Computed values

crystal; symmetry; case; functional; volume [Å³ per atom]
hexagonal Zn2BeSTe2; P63mc; under biaxial strain of -1.5% in the (11-20) plane; PET-OMAD-S (machine-learned potential); 22.6
tetragonal Ag3YMg2; P4/mmm; -; OFR2; 19.4
tetragonal HgRuMo; I4mm; -; HSE12s; 16.5
rhombohedral Ga4InAs5; R3m; -; r2SCAN; 23.9